DFT results

DFT (PBEsol) gives ZnCd₂BeSe₄ (R3m) an elastic stiffness coefficient c13 of 40.63 GPa, an elastic stiffness coefficient c33 of 118.6 GPa, an elastic stiffness coefficient c44 of 17.44 GPa, a VRH Poisson's ratio of 0.341, a polycrystalline P-wave velocity of 3.990 km s⁻¹ and a shear sound speed (polycrystalline) of 1.959 km s⁻¹.
r²SCAN+D4 gives CdCa₂IBr₅ (Cm) (uniaxial strain ε = -1.2% along [010]) a calculated minimum direct energy gap of 3.355 eV.
DFT (PBEsol) predicts that SiB₆ (Pm3̄m) has a lowest zone-center optical phonon frequency (negative if imaginary) of -238.4 cm⁻¹.
PET-MAD-S 1.6 (machine-learned potential) predicts that Al₃PAs₂ (I4̄m2) ((001) biaxial strain, ε = +2%) has a strain energy per atom of 5.889 meV atom⁻¹ and a mean biaxial stress (tension positive) of 2.099 GPa.
PET-OMat-S (machine-learned potential) predicts that TaNi2In (Fm-3m) has an atomic volume of 14.7 Å³/atom.
DFT (PBEsol) gives InAsS₃Se (P1) (remark: without LO-TO splitting) a maximum zone-center phonon frequency (no LO-TO splitting) of 390 cm⁻¹.
r2SCAN meta-GGA gives GaB₂P₂Sb (P3m1) (at 5 GPa) (remark: without LO-TO splitting) a maximum zone-center phonon frequency (no LO-TO splitting) of 759 cm⁻¹.
SOGGA predicts that GaRhZnTi (I4̄m2) has an atomic volume of 13.9 Å³/atom.
DFT-LDA predicts that CuO (P42/mmc) (-1.2% uniaxial strain along [001]) has an average DOS within approximately ±0.2 eV of the Fermi level of 0.539 states/eV per atom, a mean Fermi velocity ⟨v_F⟩ of 3.106 10⁵ m/s, a strain energy per atom of 1.163 meV atom⁻¹ and a tension-positive uniaxial stress of -2.987 GPa.
DFT (PBEsol) gives FeV₂ (Cmcm) (with the lattice vectors of Ti₂Fe) a lowest zone-center optical phonon frequency (negative if imaginary) of 112.4 cm⁻¹.
DFT (PBEsol) predicts that Ba2Se2S (Cmc21) has an ε_s of 17.4.
HSE06 hybrid DFT predicts that V₇Ge (Pm3̄) has a ΔH_f of -0.25 eV per atom.
DFT (PBEsol) gives In₂CS (P4̄m2) a bulk modulus of 86 GPa.
rMS-RPBEl predicts that Bi₂YO₄Br (P4/mmm) has a ΔH_f of -1.83 eV per atom.
CAM-B3LYP gives Zn₅MgS₃Se₃ (P3m1) an atomic volume of 22.0 Å³/atom.
DFT (PBEsol) predicts that MgCu₂Sr₂O₂Se₂ (I4/mmm) (remark: without LO-TO splitting) has a maximum zone-center phonon frequency (no LO-TO splitting) of 561 cm⁻¹.